Crystal, Space group, Case, Functional, Remark, Result
Mg5Te4Se, R3m, -, HSE06+D3, -, net spin moment 0.00 Bohr magnetons per atom
ε-Fe2N-type divanadium carbide, -, (11-21) surface, DFT-r2SCAN, -, E_surf 2.92 J/m^2
GeS2, I-42d, -, DFT-r2SCAN, -, r2SCAN high-frequency relative permittivity 5.32
double perovskite Ba2SmSbO6, -, -, DFT-r2SCAN, 4f moments left out, net spin moment 0.00 Bohr magnetons per atom
TlIn2F7, Cmmm, (010) surface, r2SCAN+rVV10, -, E_surf 0.46 J/m^2
CuGaGe2P4, "Pc, No. 7", -, r2SCAN+rVV10, -, shear modulus 60 GPa; modulus of elasticity in tension 149 GPa
CdO, Fm-3m, (100) surface, DFT-r2SCAN, -, ionisation energy 4.98 eV
CaCu3O4, "Pm-3n, No. 223", -, r2SCAN+U+rVV10, -, ΔH_f -1.46 eV/atom
CsLiSn2, R-3m, -, r2SCAN+rVV10, -, ΔH_f -0.35 eV/atom
LaN4, "I41/amd, No. 141", -, r2SCAN+rVV10, -, ΔH_f -0.50 eV/atom
Sr4YBi2AlO12, "P-1, No. 2", -, r2SCAN+rVV10, -, calculated band gap 2.03 eV
YbNiP, P63/mmc, -, DFT-r2SCAN, -, ΔH_f -1.18 eV/atom